Simulation summary

With r2SCAN, we obtain for CuAlO₂ (dopant: Mg, doping density: 10^19.85/cm³, growth: 1080 °C at anion share 0.85 and Cu share 1) a decimal logarithm of the hole number density per cubic centimetre of 19.28, an acceptor transition level relative to the VBM of 0.541 eV, a log10 of the compensating charge density in e/cm³ of 14.15 and a supersaturation expressed as a chemical potential difference of -0.779 eV.
With r2SCAN+rVV10, we obtain for cubic K2SnCl6 (Fm-3m) a crystal density of 2.82 g/cc, a formation energy with respect to competing phases of 6 meV per atom and a cohesive energy Ec of 3.25 eV/atom. When it is measured, the density is 2.71 g/cm³ (cubic).
With r2SCAN, we obtain for SrHfB₂O₆ (R3̄) an electronic dielectric permittivity εel (r2SCAN meta-GGA) of 3.15.
Calculations on Ca₃SiO₅ (tricalcium silicate) (P4/ncc) with r2SCAN yield a hydrogenic donor ionization energy ED of 65.96 meV, an effective donor Bohr radius aD of 8.5 Å and a static relative permittivity εr screening a point charge of 13.1.